Calculated properties

* tetragonal SrTiO₃ (space group I4/mcm), zirconium incorporated on the titanium sublattice, charge 0, atom: O with 1 Ti at 1.93 Å, 1 Zr at 2.04 Å and 4 Sr at 2.64 to 2.97 Å, 2.0 Å from the defect: PBEsol ΔSCF on r2SCAN geometries (remark: such values missed their lab check) core-level O 1s binding-energy shift (relative to the same site in the perfect crystal) 0.11 eV, core-level O 1s binding-energy shift (relative to the mean over O's sites in the perfect crystal) 0.12 eV
* the reaction HCl* + O* → OH* + Cl* on Ru/Si-terminated CsCl-type RuSi(110): rev-vdW-DF2 Cl-H distance in the transition state (breaking bond) 1.42 Å, H-O distance in the transition state (forming bond) 1.39 Å, magnitude of the transition state's imaginary frequency (rigid slab) 209 cm-1, net Bader charge on the adsorbate in the transition state -1.35 e, zero-point correction to the forward barrier -0.04 eV
* amorphous In-Ga-Zn-O (In:Ga:Zn = 2:1:3), Zn atom (bonded to 4 O; 3.96 Å from the defect) at interstitial H (charge +1; as a hydroxyl; nearest metals Zn at 2.3 Å, In at 2.3 Å, Zn at 2.4 Å, Ga at 2.7 Å and Zn at 3.0 Å): DFT (r2SCAN) (remark: not checked against measurements; a learned potential made the glass; without the cell's charged background, about 0.2 eV higher per unit of positive charge; with the core hole its sign may differ) initial-state Zn 1s binding-energy shift (relative to its element's mean in the defect-free film) 0.04 eV, initial-state Zn 1s binding-energy shift (relative to the same atom without the defect) 0.02 eV
* cyclo-CH(CH₂CH₃)CH₂CH₂CH₂CH₂ adsorbed on the Al/Ni-terminated NiAl(110) surface: rev-vdW-DF2 zero-point energy change on adsorption -0.02 eV, net Bader charge on the adsorbate -0.10 e, work function change on adsorption (one adsorbate per 0.94 nm²) -0.29 eV, highest harmonic wavenumber of the adsorbate 3002 cm-1
* amorphous SiO₂ surface with an OH density of 4.1 nm⁻², HfCl4 adsorbed on a full inhibitor layer of (3-aminopropyl)triethoxysilane (bound by APTES + H* → SiC7H18NO2* + C2H6O; 1.4 per nm²), less one molecule per cell,, 1.45 nm² surface unit cell, gas-phase pressure of 10 Pa: transition-state theory on ωB97M-V//r2SCAN+rVV10 (remark: not checked against measurements; one patch of a glass that a learned potential made; the slab has a lower form; with estimated vibrations) log10 of the equilibrium fractional coverage by the intact molecule, ignoring reactions (250 °C) 0.0
* ZnInGaO₄ (space group R3m), aluminum incorporated on the gallium sublattice, modeled as ordered, uncharged defect: hybrid DFT (HSE06) distance from Al to O (the 3 nearest O) 1.85 Å, stretching force constant between Al and O (the 3 nearest O) 6.7 eV/Å², distance from Al to O (the 4th to 5th nearest O) 1.91 Å, stretching force constant between Al and O (the 4th to 5th nearest O) 3.6 eV/Å²
* oxygen interstitial (O_i) in a-In-Ga-Zn-O with In:Ga:Zn = 1:1:2, E_F at the CBM, referenced to ½O₂: DFT (r2SCAN) (remark: a learned potential made the glass; not checked against measurements, and a related check on crystals missed) standard deviation over sites of the formation energy (charge 0) 0.19 eV, standard deviation over sites of the formation energy (charge -2) 0.41 eV
* bare Si(100), with buckled dimers (p(2×2)) versus dried amorphous SiO2, with strained, exposed Si and 1.4 free OH per nm², initial uptake of AsH3 with no inhibitor, precursor at 10 Pa: transition-state theory on r2SCAN+rVV10 (no better than guessing on published processes) (remark: this method missed its lab check on sticking probabilities; first steps on ideal surfaces, not a film's selectivity; one patch of a glass that a learned potential made; the limits are for a further step that takes 1 s or no time; the slab has a lower form; this approach missed its lab check on selectivity) lower limit of log10 of the uptake rate on bare Si over that on dried SiO2 (600 °C) 4.4, upper limit of log10 of the uptake rate on bare Si over that on dried SiO2 (600 °C) 8.9
* freestanding 6-cation-layer (2̄01) slab cleaved from bulk C2/m β-Ga₂O₃, Miller indices referred to a 12.2 × 3.0 × 5.8 Å cell, 2×1 surface cell, 1 H₂O adsorbed per 45 Å² cell on each surface: r2SCAN+rVV10 (remark: not checked against measurements) energy relative to the bulk β (C2/m) phase and free H2O at 0 K 164.7 meV per cation
* F_O in amorphous In-Ga-Zn-O (In:Ga:Zn = 2:1:2), at an O position whose bonds measured 1.78 and 1.91 Å to Ga and 2.15 Å to In before the defect was introduced: hybrid DFT (HSE06) (remark: a learned potential made the glass; not checked against measurements; one site in one model) reaction energy of filling the O vacancy (negative if favourable) (from ½F2, charge 0 when empty and +1 when filled, Fermi level at the conduction band minimum) -4.34 eV, reaction energy of filling the O vacancy (negative if favourable) (from ½F2, charge +2 when empty and +1 when filled, Fermi level at the conduction band minimum) -3.96 eV
* O elimination from cyclo[CH(O)CH₂CH₂CHCHCH]* on Ru(101̄5) to give chd* + O*, chd: 1,3-cyclohexadiene: optB88-vdW//rev-vdW-DF2 (remark: the same calculation in rev-vdW-DF2 missed its lab check) activation barrier from the adsorbed reactant 0.35 eV
* reaction H2* + F* → HF* + H* on Si-terminated MnP-type RhSi(011) (axes b < a < c): optB88-vdW//rev-vdW-DF2 (remark: not checked against measurements) reaction energy (each species adsorbed separately) 1.13 eV
* O vacancy near the interface of m-HfO₂(001) on a-SiO₂, 5.9 Å into monoclinic HfO₂ from interface 2, site bonded to 3 Hf: hybrid DFT (HSE06) (remark: one site in one model; this method missed its lab check) isotropic Hf-177 hyperfine coupling of the atom with the most spin (charge state -1) 56.3 MHz
* substoichiometric polar Pca2_1 Hf₀.₅Zr₀.₅O₂ with uncompensated oxygen vacancies occupying 1.56% of the O sublattice, Hf₁₆Zr₁₆O₆₃ SQS (one configuration), (001) film, in-plane strain -2% biaxial, single domain, long axis labelled 1, polarization axis labelled 3 with its sense taken from the fluorite parent: DFT (LDA) (remark: not checked against measurements) elastic constant C11 467 GPa, elastic constant C22 404 GPa, elastic constant C33 406 GPa, elastic constant C23 152 GPa, elastic constant C13 155 GPa, elastic constant C12 215 GPa
* gas-phase dissociation MoCl3(OiPr) → MoCl3 + OiPr: B2GP-PLYP-D3(BJ)//ωB97X-D3(BJ) (remark: not checked against measurements) bond dissociation energy at 0 K 3.63 eV
* bare Ni(100): PBEsol on r2SCAN+rVV10 geometries work function 5.01 eV
* unsupported w-ZnO(0001) film (P6_3mc, 3 cation layers), 2×2 lateral supercell (A = 36 Å²), F⁻ anions added on the positive polar face and H⁺ cations on the negative one, 2 per face: one-shot HSE06 on r2SCAN+rVV10 orbitals and geometries (remark: not checked against measurements) surface energy (mean of both faces, relative to the crystal and free HF at 0 K) 0.27 J/m², energy relative to the bulk wurtzite (P63mc) phase and free HF at 0 K 101.0 meV per cation
* bare AlN(10-10), surface N atom (bonded to 3 Al, and to B of the adsorbate; level with the adsorbate-free surface's top heavy atom) beside reacted BCl3 (split into BCl2 (on Al and N) and Cl (on Al)), coverage 1.08 per nm²: r2SCAN on r2SCAN+rVV10 geometries (remark: other products may be lower) Bader charge of N (ground state) -2.34 e, Bader charge of N (with the core hole, counting its charge) -1.77 e
* second intermediate in the aqueous cleavage of the Si-O bond of SiF3-OH by acid hydrolysis with H3O⁺, 3 further explicit waters, etchant at 1 mol/L, associative path; at this point: adduct: ωB97M-V/SMD//B3LYP-D4 Si-O Wiberg bond order (bond to the leaving group) 0.41, intrinsic atomic orbital charge on the central Si 2.06 e, intrinsic atomic orbital charge on the leaving O -0.70 e
* Rh (space group Fm3̄m), Be substituting for Rh at the (111) coherent twin boundary: RPBE on r2SCAN geometries (remark: not checked against measurements) segregation energy (on the site nearest the fault plane, negative if bound) -0.088 eV
* Ge (Fd-3m) with In on 3.12% of the Ge sites (1.4×10²¹ cm⁻³), periodic array of neutral dopants, at the undoped r2SCAN lattice: DFT (r2SCAN) mean linear lattice strain if the cell were freed 0.495 %, linear lattice strain per dopant density 3.62 Å³
* beta-Si₃N₄, hydrogen-oxygen pair (Hᵢ–Oᵢ), μ_tot(q = -2) = 1 μB, μ_tot(q = -3) = 0 μB, q = -2 in a metastable atomic configuration: HISS (remark: one charge is never the lowest (negative U); the pair isn't bound at some charges; this method missed its lab check) transition level above valence band (-2/-3) 3.16 eV, transition level below conduction band (-2/-3) 3.47 eV
* vanadium on Mo's site in free-standing monolayer MoS2 (2H) under 2% biaxial tension: r2SCAN+rVV10 most stable charge with Fermi level in mid gap -1 e
* N at the Σ3 (112)[11̄0] CTB in BCC Mo, interstitial solute, areal density 8.22 nm⁻²: DFT (r2SCAN) shortest N-Mo distance 2.06 Å, Bader charge of the N solute -1.53 e, expansion normal to the boundary, relative to the clean one 0.45 Å